the Ru4PdSi5 (110) surface (space group P4/mmm) (8.3 Å thick) was studied in HISS (remark: doubtful: it includes the strain energy of another functional's geometry), where its surface energy equals 1.64 J m⁻².
Within PBEsol, a Rh-on-Ge substitution in CuAl2-type FeGe2 (site fraction 1/16) is found to have a ΔE_sub of 0.47 eV.
Within PBEsol, a neutral Ni interstitial in Fr2KNiF6 (space group I4/mmm) (30-atom cell, from the pure elements) is found to have an energy of formation of 1.19 eV.
Within PET-MAD-S 1.6 (machine-learned potential), Nb substituting for W in WCrFe (space group Imma) (1 in 12) is found to have a ΔE_sub of -0.21 eV.